First-principles data

At the DFT-r2SCAN level, LaRaLiTeO<sub>6</sub> in F-43m, no. 216 shows a d<sub>NN</sub>(Te–O) of 1.92 Å, a d<sub>NN</sub>(Li–O) of 2.12 Å, a d<sub>NN</sub>(La–O) of 2.86 Å and a d<sub>NN</sub>(Ra–O) of 2.86 Å.
According to r2SCAN+rVV10, CdBiSe<sub>2</sub>Br in C2/m, no. 12 has a m<sub>e</sub>* of 0.31 mₑ.
At the DFT-r2SCAN level, Ni₃MnY₂Ge₄ in P4̄m2 shows a volume per atom of 16.3 Å³/atom.
According to DFT-r2SCAN, MgHfCo4 in F-43m has a reflectance at 450 nm of 54 %, a reflectance at 550 nm of 56 %, a reflectance at 633 nm of 62 % and a reflectance at 650 nm of 62 %.